At the GGA-PBE level, Co3HgC in Pm-3m shows an elastic stiffness constant C44 of 83.99 GPa and a highest spin magnetic moment among all atomic sites of 0.413 Bohr magnetons.
When GaAs (sphalerite, F-43m) is measured, the band gap is 1.42 eV (298 K). According to GGA-PBEsol, wurtzite GaAs in P6₃mc, hexagonal has a computed lowest direct band-gap energy E_dir of 0.387 eV.
According to GGA-PBEsol, Ga2 Hg1 O6 Pb2 in R3̄m, rhombohedral has a formation energy per atom of -1.08 eV per atom.
According to PBE+D3(BJ), I6 Pb2 Zn1 in P3m1, trigonal has a crystal density of 6.092 g/cm³, a ⟨d_NN⟩ of 3.113 Å, a unit-cell edge length a of 4.310 Å and an average distance from the Zn site to its 6 nearest neighbors of 2.925 Å.